DFT results

compound & symmetry & case & method & film thickness (nucleus to nucleus) [angstrom] & minimum nearest-neighbour distance [angstrom] \\
\hline
CsAsH & C2/m & (010) surface, 11.3 Å film & hybrid DFT (HSE06) & 8.701 & 1.540 \\